Computed values

compound	space group	theory	enthalpy of mixing ΔH_mix from the F-43m end members ZnS and HgS [meV/atom]
ordered Zn0.75Hg0.25S	P-43m	Stillinger-Weber (force field)	9.134